Calculated properties

amorphous In-Ga-Zn oxide (In:Ga:Zn = 1:4:1), O atom (bonded to 3 Ga at 1.86 to 1.95 Å), defect-free, quenched sample 8 | DFT-r2SCAN (remark: such values missed their lab check; a learned potential made the glass) | ¹⁷O quadrupole coupling C_Q (eQV_zz/h): 6.08 MHz | η (EFG): 0.16